Hf1 Pt1 Rh1 Zn1 in I-4m2 | r2SCAN | heat of formation -0.94 eV atom⁻¹
C35H38O5 in P1 | r2SCAN+rVV10 | heat of formation -0.16 eV atom⁻¹